Relaxed structures from a DFT study of interstitial N near the interface of SiO2 on Si3N4

They can include metastable forms and reference structures, such as a clean host or a free molecule. Learned potentials proposed many of the starting structures, and made any amorphous part.

A periodic cell (H22N163O150Si194, charge +1), relaxed in HSE06:
529
Lattice="11.3 11.3 0 -11.3 11.3 0 0.0291 0.0511 25.4063" pbc="T T T"
O 6.301 10.149 0.134
Si 6.871 8.632 0.237
O -4.993 10.149 0.153
N 1.794 6.464 0.344
Si -4.43 8.629 0.252
Si -8.074 9.732 0.324
Si 3.217 9.726 0.3
O -0.803 10.588 0.324
O 10.497 10.598 0.348
N 1.793 17.782 0.349
O -2.299 5.9 0.371
N -0.576 7.863 0.44
O -2.281 17.197 0.356
N -0.578 19.179 0.433
Si -1.669 2.25 0.704
Si -1.669 13.558 0.694
O 5.003 5.919 0.788
N -7.104 8.369 0.826
N 4.193 8.366 0.806
O 4.995 17.222 0.793
N 1.677 9.264 0.866
O -0.221 14.256 0.946
N 1.682 20.576 0.884
O -0.222 2.949 0.962
Si 1.15 2.028 1.078
N -7.516 11.149 1.105
N 3.774 11.144 1.082
Si 1.15 13.335 1.062
Si -5.166 16.096 1.08
Si 6.125 16.097 1.08
N -3.008 3.093 1.29
Si 3.484 3.832 1.332
Si -5.786 10.912 1.299
Si 5.505 10.912 1.279
N -3.001 14.402 1.298
Si 3.478 15.142 1.33
Si -1.291 6.613 1.412
Si -1.285 17.922 1.402
N -5.029 12.34 1.637
N 6.263 12.337 1.621
O -8.744 13.846 1.689
O 2.55 13.856 1.685
N -6.207 14.816 1.731
N 5.086 14.815 1.723
N -4.674 7.966 1.835
N 6.628 7.971 1.821
N -2.036 12.177 1.824
N 9.262 12.177 1.848
Si -0.68 11.135 1.879
Si 10.62 11.135 1.904
N -0.099 5.504 2.004
Si 1.52 6.129 1.962
N -0.092 16.82 2.005
Si 1.528 17.445 1.971
Si -3.522 12.904 2.084
Si 7.769 12.897 2.08
N 0.677 0.887 2.233
N 0.676 12.19 2.212
N 2.715 4.965 2.339
N 2.719 16.276 2.342
N -4.194 5.282 2.427
Si -6.266 8.42 2.384
Si 5.032 8.419 2.363
N -4.184 16.59 2.424
Si 1.299 9.194 2.56
Si 1.308 20.501 2.58
Si -5.778 13.462 2.734
Si 5.513 13.458 2.72
Si -3.273 3.892 2.797
N -0.319 9.776 2.847
N -6.092 10.058 2.815
N 5.199 10.056 2.795
Si -3.263 15.203 2.805
Si -3.91 6.92 2.95
N -2.155 7.103 2.895
H -1.032 9.06 2.933
Si -7.539 11.023 2.897
Si 3.751 11.021 2.876
Si -3.902 18.23 2.939
N -2.148 18.419 2.886
H -1.022 20.354 2.944
N -0.314 21.075 2.868
N 1.464 7.543 3.063
N 1.478 18.851 3.082
H 3.624 6.876 3.443
N 7.067 13.848 3.412
N -4.22 13.856 3.42
Si -0.33 4.612 3.453
N -8.914 10.188 3.522
N 2.374 10.186 3.5
Si -0.319 15.928 3.455
H 3.617 18.191 3.465
N -6.991 12.571 3.645
N 4.302 12.565 3.629
N 0.869 3.424 3.743
N -1.82 3.842 3.733
N -6.904 7.488 3.691
N 4.395 7.485 3.669
N 0.874 14.733 3.739
N -1.807 15.158 3.741
Si 0.704 1.695 3.838
Si 2.371 4.237 3.845
Si 0.702 13.004 3.819
Si 2.379 15.544 3.848
H -1.58 1.858 4.092
H -1.568 13.217 4.092
N -0.846 12.602 4.433
N -0.838 1.283 4.459
Si -1.659 6.708 4.526
Si -1.645 18.027 4.518
N -0.153 5.99 4.639
N -4.486 7.37 4.575
N 6.818 7.392 4.562
N -0.142 17.305 4.643
N 2.4 5.667 4.726
Si 1.324 6.914 4.699
N 2.409 16.966 4.737
Si 1.343 18.222 4.725
N -9.346 12.442 4.913
N 1.952 12.45 4.891
N 3.416 3.525 4.999
N 3.428 14.824 4.993
N -2.872 5.545 5.113
Si 5.236 7.2 5.131
Si -9.41 10.718 5.104
Si 1.872 10.729 5.076
Si -7.783 13.163 5.109
Si 3.519 13.161 5.098
N -2.871 16.868 5.091
Si -6.066 7.2 5.156
H -3.869 13.765 5.192
H 7.393 13.75 5.198
Si -2.29 4.004 5.443
Si -2.273 15.34 5.455
N 0.304 10.437 5.652
N 0.322 21.71 5.68
N -2.056 7.778 5.826
Si -1.043 11.629 5.76
Si 10.278 11.603 5.783
N -2.038 19.087 5.832
Si -3.528 6.839 5.914
Si -3.518 18.163 5.897
Si 3.298 4.992 5.951
N 4.864 5.659 5.986
N -3.232 14.022 5.957
N 8.039 13.998 5.956
Si 3.305 16.285 5.961
N 4.864 16.961 6.022
N 1.824 7.705 6.177
N 3.048 10.152 6.22
N 1.857 18.996 6.216
H -0.46 4.969 6.341
N -8.236 10.145 6.252
N -2.407 10.7 6.252
N 8.912 10.678 6.271
H -5.756 10.674 6.437
H -0.482 16.349 6.38
N -6.243 8.273 6.548
N 5.041 8.264 6.529
H 5.524 10.649 6.459
N -1.135 4.271 6.63
Si 3.327 8.53 6.74
N -7.136 12.84 6.694
N 4.165 12.828 6.683
N -1.154 15.649 6.669
Si -7.948 8.523 6.796
Si -2.039 9.097 6.848
Si -2.008 20.382 6.888
Si -7.03 11.137 6.979
Si 4.247 11.129 6.978
N -0.583 0.836 7.328
N -0.601 12.164 7.305
N 2.27 5.182 7.37
N -4.304 6.554 7.394
Si 0.329 10.656 7.355
N 2.287 16.469 7.378
Si -5.5 16.567 7.385
Si 5.788 16.568 7.432
N -4.303 17.859 7.368
Si 0.352 21.933 7.384
Si -3.835 13.798 7.541
Si 7.449 13.775 7.547
N -5.24 14.846 7.634
Si 1.797 6.806 7.707
N -3.62 9.172 7.72
N 7.681 9.155 7.725
Si -3.331 10.904 7.739
Si 7.963 10.887 7.735
N 6.051 14.835 7.656
Si 1.837 18.091 7.744
Si -4.98 8.137 7.839
Si 6.315 8.135 7.813
N -0.575 9.288 7.89
N -4.511 12.183 7.917
N 6.774 12.153 7.923
N -0.545 20.578 7.954
N -9.674 11.511 8.146
N 1.607 11.534 8.116
Si 4.665 13.839 8.085
Si -6.629 13.86 8.081
Si -1.068 3.775 8.22
N 0.572 3.148 8.253
N 3.123 7.733 8.274
N 0.57 14.476 8.264
Si -1.061 15.122 8.251
N 3.169 18.994 8.328
Si 0.522 1.488 8.409
Si 0.504 12.813 8.39
N -2.387 2.692 8.498
N -2.385 14.038 8.508
Si 1.933 4.062 8.614
Si 1.952 15.365 8.63
N 4.171 10.837 8.71
N -7.089 10.861 8.709
N 4.899 5.551 8.785
N 0.557 6.944 8.921
N -8.033 14.421 8.887
N 3.253 14.378 8.879
N 4.906 16.841 8.852
N 0.595 18.251 8.95
Si 0.163 8.592 9.237
N 8.859 11.141 9.179
N -2.432 11.175 9.181
Si -5.639 11.688 9.236
Si 5.634 11.651 9.238
Si 4.271 7.025 9.319
Si 0.246 19.904 9.3
N 5.596 8.145 9.431
Si -8.706 10.984 9.435
Si 2.539 10.983 9.418
Si 4.304 18.317 9.438
N -1.13 4.861 9.548
N -5.679 8.151 9.457
Si 9.401 12.735 9.567
Si -1.909 12.775 9.572
N -1.085 16.178 9.604
H -6.045 16.309 9.561
H 5.28 16.284 9.611
N 5.078 13.143 9.71
N -6.208 13.18 9.707
N 1.583 9.579 9.829
N 1.698 20.858 9.866
N -0.22 1.258 9.968
N -0.229 12.591 9.959
H -1.967 4.794 10.106
N 1.634 4.788 10.162
Si 0.191 5.729 10.175
H -1.911 16.111 10.177
N 1.71 16.127 10.169
Si 0.254 17.044 10.211
N 6.444 10.629 10.312
N -4.836 10.663 10.296
Si -7.731 13.624 10.413
Si 3.55 13.592 10.411
Si -3.25 11.191 10.673
Si 8.037 11.163 10.665
N -8.893 12.324 10.673
N 2.379 12.298 10.671
N -0.553 8.692 10.803
Si -5.426 9.147 10.832
Si 5.867 9.104 10.828
N 3.715 6.531 10.859
N -0.381 19.983 10.895
H -2.6 6.985 11.049
N -2.87 12.891 10.973
N 8.437 12.851 10.97
N 3.871 17.791 11.031
H -2.497 18.362 11.112
Si 2.875 5.041 11.295
Si 2.933 16.322 11.348
Si 0.651 0.86 11.366
Si 0.966 9.282 11.388
Si 0.627 12.204 11.364
Si 1.191 20.513 11.463
Si -1.416 7.522 11.727
N 3.669 14.772 11.703
N -7.593 14.851 11.707
N -0.21 6.24 11.814
Si -1.289 18.847 11.792
O -4.238 8.762 11.909
N 4.451 9.139 11.908
N -6.816 9.169 11.909
N -0.115 17.552 11.856
Si 3.454 7.754 11.988
O 7.006 8.693 11.954
N 1.813 8.065 12.248
N 8.69 10.726 12.216
N -2.594 10.781 12.236
Si -7.522 7.633 12.313
N -10.342 10.68 12.27
N 0.894 10.703 12.266
N 2.053 19.317 12.4
Si 9.084 12.445 12.475
Si -2.23 12.497 12.487
N -0.518 1.581 12.592
N -0.524 12.925 12.596
O 2.228 5.511 12.727
O 2.249 16.716 12.783
Si 1.067 6.642 12.898
O 5.616 16.02 12.939
Si 1.176 17.919 12.944
Si 7.45 9.895 13.006
Si -3.86 9.952 12.994
N -5.211 11.071 13.024
N 6.078 10.977 13.091
O -5.603 16.038 13.121
Si 4.538 14.815 13.236
N -1.695 8.16 13.294
Si -6.679 10.238 13.306
Si -6.774 14.855 13.274
H -1.179 9.021 13.438
Si 4.615 10.141 13.387
N -1.594 19.508 13.353
N 4.104 7.257 13.497
O 3.277 11.029 13.54
O -8.021 11.126 13.507
O 5.406 13.496 13.533
H -1.085 20.378 13.467
O 8.035 12.903 13.649
O -5.926 13.54 13.599
N -6.634 7.046 13.749
O -3.285 12.979 13.655
Si 1.696 10.706 13.773
Si -9.58 10.753 13.789
Si -5.284 5.953 13.911
O -3.841 6.752 13.883
Si -4.803 12.449 13.95
Si 6.506 12.418 13.935
O -3.64 18.01 13.949
Si 0.119 1.886 14.127
Si 0.122 13.156 14.14
Si -4.937 17.08 14.139
O 1.184 3.098 14.189
O 1.2 14.346 14.216
N 4.963 6.921 14.296
O 0.931 6.878 14.511
Si -2.889 7.945 14.509
O 0.864 18.19 14.524
O 3.59 3.802 14.615
N -3.723 9.449 14.639
O 0.931 11.827 14.609
O -10.348 11.885 14.61
O 3.623 14.993 14.604
Si -2.742 19.275 14.586
O 1.603 9.374 14.651
N 7.641 9.428 14.668
O 1.53 20.737 14.67
N -6.438 9.545 14.887
N 4.941 9.48 15.004
O -1.045 2.15 15.193
Si -6.766 7.917 15.238
O -1.044 13.41 15.202
O -5.089 5.159 15.319
Si 2.235 3.314 15.419
Si 2.278 14.55 15.422
Si 1.589 8.009 15.487
O -4.904 11.834 15.46
O 6.43 11.85 15.47
Si 1.551 19.339 15.462
Si -5.008 10.194 15.626
O -4.777 16.456 15.592
Si 4.621 7.972 15.702
Si 6.387 10.222 15.657
O 3.067 18.942 15.833
O -2.177 7.762 15.943
O 3.096 7.631 16.017
O -2.138 19.062 16.055
O 2.459 13.131 16.239
O -8.854 13.205 16.235
O -5.651 7.398 16.32
O 1.529 4.387 16.453
O 1.586 15.629 16.464
Si -4.955 5.969 16.708
O 5.735 7.413 16.736
Si -1.041 1.987 16.794
O -0.783 5.811 16.827
Si -1.032 13.271 16.805
O 0.823 8.255 16.873
O -0.701 17.111 16.851
O 0.841 19.581 16.884
Si -4.799 17.285 16.997
Si -1.992 6.802 17.228
O -5.139 9.963 17.235
O -2.519 12.837 17.184
O 8.779 12.834 17.183
O 0.125 0.985 17.259
O -3.463 6.107 17.325
O 6.253 10.007 17.264
O 0.125 12.263 17.282
Si -1.856 18.115 17.343
Si 0.209 4.676 17.403
Si -9.571 12.214 17.364
Si 1.73 12.179 17.386
Si 0.273 15.941 17.404
O -0.721 3.377 17.51
O -9.283 10.597 17.464
O 1.998 10.556 17.501
O -0.699 14.67 17.494
O -3.322 17.442 17.6
O 5.492 16.424 17.743
O -5.732 16.396 17.901
Si 1.237 9.238 18.115
Si 1.267 20.584 18.102
O -6.551 14.056 18.428
O 4.732 14.087 18.397
O -1.63 7.521 18.646
Si -5.442 10.75 18.628
Si -3.276 13.043 18.584
Si 8.019 13.113 18.573
O 7.322 14.574 18.596
Si 5.898 10.794 18.652
O -4.43 11.971 18.714
O -8.995 12.881 18.722
O 2.313 12.862 18.734
O -3.958 14.509 18.694
Si 5.839 15.219 18.745
O -1.439 18.836 18.73
O -0.179 9.688 18.756
O -6.894 11.442 18.793
O 4.431 11.457 18.774
O 6.874 12.037 18.758
O -0.134 21.069 18.762
O 0.591 5.081 18.901
Si -5.436 15.142 18.861
O 0.643 16.342 18.904
Si 3.873 12.939 19.149
O 2.126 8.364 19.181
Si -7.443 12.92 19.165
O 2.134 19.712 19.184
Si -1.307 8.838 19.556
Si -1.214 20.195 19.598
O -2.187 12.728 19.719
O 9.098 12.816 19.727
O -2.718 9.575 19.788
O 8.631 9.557 19.804
O -5.239 9.813 19.936
O 6.103 9.834 19.938
O 3.86 6.523 20.22
O 5.77 15.942 20.178
O 3.854 17.873 20.225
O -5.534 15.842 20.301
Si 0.743 4.955 20.503
Si 2.53 7.44 20.478
Si 0.769 16.262 20.509
Si 2.522 18.781 20.479
O 1.84 3.789 20.723
O -7.377 13.394 20.703
O 3.952 13.402 20.691
O 1.873 15.108 20.75
O 1.331 6.421 20.919
Si -3.91 9.835 20.87
Si 7.43 9.829 20.875
O 1.329 17.745 20.904
Si 4.841 5.581 21.132
O -0.685 8.722 21.06
Si 4.86 16.92 21.088
O -0.591 20.103 21.094
O -0.641 4.543 21.293
Si -2.302 12.266 21.265
Si 9.002 12.304 21.26
O -0.622 15.843 21.284
Si 3.12 3.225 21.532
O -3.62 11.319 21.505
O 7.719 11.313 21.506
Si 3.167 14.538 21.529
O -1.045 11.337 21.65
O 10.288 11.405 21.632
O 2.895 8.432 21.714
O 2.871 19.775 21.72
O -2.344 2.42 22.044
O 3.96 4.532 22.002
O -5.494 6.544 21.986
O 5.792 6.529 21.998
O -4.013 8.711 22.027
O 7.296 8.694 22.017
O -2.313 13.699 22.02
O 4.03 15.838 21.968
Si -0.446 9.926 22.152
Si -0.406 21.315 22.183
O 1.132 10.233 22.36
O -10.136 10.324 22.431
Si -1.259 3.558 22.469
Si -1.24 14.847 22.452
O -8.66 13.736 22.828
O 2.689 13.763 22.836
Si -4.481 7.406 22.889
Si 6.822 7.393 22.885
O -0.025 2.682 23.01
Si -9.089 9.222 22.982
Si 2.202 9.181 22.96
O 0.005 13.983 22.988
O -3.206 6.487 23.289
O -3.203 17.773 23.279
O -1.154 9.429 23.509
O -1.152 20.803 23.515
Si 1.395 2.93 23.696
O -1.969 4.334 23.699
Si 1.421 14.246 23.682
O -1.964 15.619 23.681
O 1.459 15.926 23.743
O 1.452 4.608 23.756
O 1.286 8.125 23.788
O 1.283 19.466 23.797
O 3.678 6.538 24.012
O 3.676 17.853 24.015
O -8.047 9.819 24.08
O 3.227 9.813 24.055
Si -2.971 5.363 24.443
N -5.187 7.79 24.402
N 6.117 7.784 24.393
Si -2.959 16.651 24.434
Si 2.543 5.495 24.584
Si 2.539 16.813 24.585
H -1.762 13.131 24.726
H 9.547 13.114 24.74
O 1.489 1.882 24.926
O 1.501 13.196 24.912
O -4.382 4.764 25.019
O -4.37 16.058 25.019
Si -6.594 7.171 25.143
Si 4.71 7.162 25.134
Si -1.338 9.262 25.099
Si -1.338 20.584 25.1
O 3.355 4.23 25.19
O 3.345 15.544 25.191
O 8.443 8.892 25.346
Si 1.077 7.982 25.379
O -2.857 8.885 25.366
Si 1.078 19.303 25.387
